Calculated properties

DFT (PBEsol) gives cubic perovskite LaTiO3 ((001) in-plane biaxial strain of -1.2%) an average DOS within approximately ±0.2 eV of the Fermi level of 0.376 states/eV per atom, an E(ε) − E(0) of 3.997 meV/atom and an average in-plane stress (tensile positive) of -4.605 GPa.